Computed values

rev-vdW-DF2 gives an ordered monolayer of the phosphonic acid C18H39O3P (R-PO(OH)2 → RPO3* + H2, R = octadecyl) on bare Ir(111) surface (grafting density 3.93 molecules/nm², 1 per simulation cell) (remark: this kind of calculation missed its lab check; such tilts were far too large) an off-normal tilt of the molecular chains of 46 °. GGA-PBEsol predicts that a lone Re ad-atom on Cu(100) (no reaction with the surface) (remark: the same calculation in r2SCAN+rVV10 missed its lab check) has an adatom binding energy E<sub>b</sub>, free-atom reference (positive = bound) of 3.95 eV. harmonic transition-state theory on r2SCAN+rVV10//rev-vdW-DF2 gives the reaction AlH3I* → AlH3* + I* on Al/Cu-terminated θ-CuAl2(101) (remark: the same calculation in rev-vdW-DF2 missed its lab check on barriers) a log10 k<sub>f</sub>(200 °C) in s⁻¹ of 9.9, a log10 k<sub>f</sub>(300 °C) in s⁻¹ of 10.4, a log10 k<sub>f</sub>(400 °C) in s⁻¹ of 10.7 and a log10 of the reverse rate constant in s⁻¹ at 300 °C, per site at unit coverages of 8.1. r2SCAN ΔSCF on r2SCAN+rVV10 geometries gives a C atom (bonded to H and 2 C, and to Ru of the surface; one of 4 alike) of intact adsorbed CpH on clean RuAl(110) slab (adsorption density 1.00 nm⁻²) (remark: not checked against measurements) a core-level C 1s binding-energy shift (relative to C bonded to H and 2 C in gaseous CpH, a mean over 4 such atoms, after adding the adsorbate-free surface's work function) of -1.73 eV, an initial-state part of the C 1s shift (relative to C bonded to H and 2 C in gaseous CpH, a mean over 4 such atoms, after adding the adsorbate-free surface's work function) of 1.22 eV and a final-state (screening) part of the C 1s shift (relative to C bonded to H and 2 C in gaseous CpH, a mean over 4 such atoms, after adding the adsorbate-free surface's work function) of -2.95 eV. LAK with a full core hole on r2SCAN geometries gives an O atom (neighbours Zn at 1.98 Å (which has 4 O), Zn at 1.98 Å (4 O), In at 2.07 Å (5 O), Zn at 2.14 Å (5 O)) in amorphous In-Zn mixed oxide with a molar In-to-Zn ratio of 1:3 (undefected host, quenched structure no. 4, broadening width 1 eV, energies corrected to reproduce the experimental peak in ZnO) (remark: not checked against measurements; a learned potential made the glass) an O K-edge XANES peak height (absolute cross section, peak 1 of 2) of 0.97 Mb and an absolute height of the 2nd of 2 peaks in the oxygen K-edge absorption spectrum of 0.81 Mb. r2SCAN with HSE06 band edges gives an interstitial Cr atom in Aurivillius-phase Ta<sub>2</sub>Bi<sub>2</sub>SrO<sub>9</sub> (Cmc2<sub>1</sub>) (remark: a lower state may be missing; such peaks were too low in GaN) a free-to-bound emission peak (radiative electron capture, initial q = +5) of 0.88 eV. optB88-vdW//rev-vdW-DF2 gives HCOOH* → CHOH* + O* on Cp-precovered Ru(0001) (1.9 Cp/nm²) (simulation cell of 1.59 nm² in the surface plane) (remark: not checked against measurements; an adsorbed state may be short-lived) a ΔE of reaction with adsorbates at infinite separation of -0.54 eV. r2SCAN on PBEsol geometries gives randomly distributed substitutional S on N sites in ZrN (Fm-3m) (2.9 defects per 100 lattice sites, i.e. 6% of the N sublattice) a N(E<sub>F</sub>) of 0.32 states/(eV atom). r²SCAN predicts that a Ga vacancy near the interface of pseudomorphic Al0.5Ga0.5N on GaN(0001) (1.0 Å into the Al0.5Ga0.5N from interface 2, the N face, (000-1), of GaN against Al0.5Ga0.5N, at a site bonded to 4 N) (remark: one site in one model; shallow levels aren't counted) has an equilibrium charge state with E<sub>F</sub> = E<sub>VBM</sub> of GaN of 0.00 e and a stable charge state for the Fermi level at the GaN conduction band minimum of -3 e. rev-vdW-DF2 predicts that monolayer GaSe on a polar monolayer of CuBiP2Se6 (√3×√3 on 1×1 cells, rotated by 30°, the polar layer strained to fit, as the polar layer's dipole switches from away from GaSe to toward it) (remark: not checked against measurements) has a change in electrostatic potential discontinuity (vacuum above the slab minus vacuum below it) of 0.578 V and a change in the atom-averaged electrostatic potential difference V(GaSe) − V(polar layer) of 0.274 V. LDA predicts that antiparallel (AP) GaSe-type AlSe bilayer, stacked AbbA BaaB from bottom to top (stacking sequence read from the bottom up, capital letters denote anions) (remark: not checked against measurements) has a van der Waals gap (distance between facing atomic planes) of 3.202 Å, an interlayer C-mode frequency (rigid-layer approximation) of 14.5 1/cm and a rigid-layer breathing mode frequency of 29.8 1/cm. PBEsol ΔSCF on r2SCAN+rVV10 geometries gives a Cl atom (in Cl2MoO; bonded to Mo, and to Si of the surface) of reacted MoOCl4 (split into Cl2MoO (on Co and Si), Cl (on Si) and Cl (on Co and Si)) on clean CoSi<sub>2</sub>(111) surface with Si–Co–Si trilayer termination (adsorption density 0.91 nm⁻²) (remark: its lab check passed, but had no case like this; other products may be lower) a Cl 2p3/2 BE (vs. E<sub>F</sub>, one-point calibration to experiment) of 198.50 eV. HSE06 ΔSCF on r2SCAN+rVV10 geometries predicts that a surface Al atom (bonded to 4 O, and to N of the adsorbate; 1.7 Å below the adsorbate-free surface's top heavy atom) beside intact adsorbed SiH2(NEt2)2 on amorphous Al<sub>2</sub>O<sub>3</sub> with a surface OH density of 7.2 nm⁻² (adsorption density 0.45 nm⁻²) (remark: its lab check passed, but had no case like this; one small patch, and a learned potential made the glass; the surface is metastable, as it has a lower form) has a binding energy offset of the aluminum 2p3/2 photoemission peak from the substrate's own peak of 0.60 eV. r²SCAN predicts that a vacancy–Si defect pair (Va<sub>P</sub>–Si<sub>In</sub>) in cubic InP (F-43m) (most stable configuration of each charge state) has an ε(0/+) − E<sub>v</sub> of 0.56 eV, a shift per unit pressure of the (+1/0) defect level measured from the valence band edge, E<sub>T</sub> − E<sub>V</sub> of -28 meV/GPa and a pressure coefficient of the (+1/0) transition level relative to the conduction band, as depth below the CBM of 114 meV/GPa. DD-PBE0 on HSE06 geometries predicts that Y on Al's site next to a vacancy of N in wurtzite AlN (P63mc) (charge -1, spin 1, about Cs symmetry, nucleus: N with 4 Al at 1.87 to 1.94 Å, 3.56 Å from the atom with the most spin, mean of 2 alike) (remark: the ground state is unsure) has an isotropic hyperfine parameter A<sub>iso</sub> of ¹⁴N of 13.7 MHz, a ¹⁴N anisotropic hyperfine constant b (A∥ = a + 2b) of 1.28 MHz, a ¹⁴N NQCC of -0.22 MHz and a ∫(ρ↑ − ρ↓) dV over the atom's Voronoi cell of 0.064 electrons. DD-PBE0 on HSE06 geometries gives a S–Mg defect pair (S<sub>O</sub>–Mg<sub>Ga</sub>) in β-Ga<sub>2</sub>O<sub>3</sub> (charge 0, spin 1/2, on the O site with 3 Ga at a mean 1.91 Å and the Ga site with 6 O at a mean 2.00 Å, about C1 symmetry, nucleus: Ga with 6 O at 1.92 to 2.07 Å, 3.19 Å from the atom with the most spin) (remark: this charge is never the stable one; the isotropic part lacks core polarization) an A<sub>iso</sub>(⁶⁹Ga) of -21.9 MHz and an axial hyperfine coupling constant b of ⁶⁹Ga (with A∥ = a + 2b) of -0.41 MHz. r²SCAN gives Au on Ti's site in Ti2CN (I41/amd) (an ordered alloy) a net Bader charge of gold of 0.25 e, an Au magnetic moment of 0 Bohr magnetons, an Ω<sub>rel</sub> of 7.5 Å^3, a shortest Au-C interatomic distance of 2.04 Å and a shortest Au-N interatomic distance of 2.39 Å. r²SCAN predicts that a Zn atom (bonded to 3 O and 1 H; to 4 O without the defect; 1.74 Å from the defect) at an O vacancy holding one H (charge -1; as H on metal; the missing O was bonded to 1 In and 3 Zn; nearest metals Zn at 1.7 Å, Zn at 1.9 Å, Zn at 2.0 Å, In at 2.4 Å and Zn at 3.6 Å) in non-crystalline In–Ga–Zn oxide with [In]:[Ga]:[Zn] = 1:1:4 (remark: such values missed their lab check; a learned potential made the glass; it may ionize in a larger cell; metals trap two of the electrons, and in HSE06 such forms are almost never as stable as charge +1; includes a lasting rearrangement of the glass) has a ⁶⁷Zn NQCC (C_Q) of -24.2 MHz and an asymmetry parameter η of the electric field gradient tensor of 0.64. HISS predicts that a substitutional Co impurity at the Ti site in tetragonal TiSrO<sub>3</sub> (net magnetization 1 μB (q = 0), 2 μB (q = -1), metastable geometry for q = -1) (remark: the spin is unsure; a lower electronic state was found; depends on the cell's size; may include a distortion of the host itself; such values missed their lab check) has a PL band width W(0 K) for electron capture by the 0 state of 0.65 eV. r2SCAN+rVV10 predicts that an interstitial Au atom in ZnMgSe<sub>2</sub> (P-4m2) (alloy with an ordered atomic arrangement) has a nearest-neighbour Au–Se distance, charge state +1 of 2.40 Å and a nearest-neighbour Au–Mg distance, charge state -1 of 2.70 Å. B3LYP-D4/C-PCM with no outer waters gives aqueous [V(C6H4O2)(H2O)4]⁺ (octahedral, triplet, ligand bound by 2 phenolic O; ligand, in any protonation state: catecholate) an O–H bond length for the most positively charged H of 0.972 Å, a ZPVE of 487.9 kJ/mol and a ligancy of V of 6. r²SCAN predicts that a substitutional Cr impurity at the Mg site in B1 MgO (spin state with total moment 3 μB for defect charge +1 and 4 μB for defect charge 0) (remark: such energies were too low in their lab check) has an E<sub>em</sub>^vert (e⁻ capture, initial q = +1) of 0.07 eV, an E<sub>opt</sub> (vertical), electron photoionization to the conduction band from charge 0 of 3.20 eV, a vertical emission energy for radiative capture of a hole by the defect in charge state 0 of 2.49 eV and an E<sub>opt</sub> (vertical), hole photoionization to the valence band from charge +1 of 5.62 eV. rev-vdW-DF2 gives the Sb_n cluster (n = 6) on silylated α-cristobalite SiO<sub>2</sub>(101) (OSiMe3 coverage 2.4 nm⁻², OH coverage 2.4 nm⁻²) (most stable configuration found, no reaction with the surface) (remark: the same calculation in r2SCAN+rVV10 missed its lab check; may include a change of the surface itself) a per-atom atomization energy of the supported cluster, to free atoms and the bare surface of 2.47 eV, an energy cost of dividing into two surface-bound clusters with 4 and 2 atoms of 1.14 eV and an energy cost of dividing into two surface-bound clusters with 3 and 3 atoms of 2.64 eV. HSE gives a substitutional Ir impurity at the Al site in AlGa<sub>7</sub>As<sub>8</sub> (F-43m) (atomically ordered alloy, each species in equilibrium with its pure elemental phase) (remark: a lower state may be missing; a hybrid suits this metal reservoir poorly; not checked against measurements) an energy of defect formation with the Fermi level at the gap centre of 2.75 eV, an energetically most favorable charge state, Fermi level halfway between VBM and CBM of 0.00 e, an energy of formation for net charge +1 with the electron chemical potential at the VBM of 2.13 eV and an energy of formation for net charge 0 with the electron chemical potential at the VBM of 2.75 eV.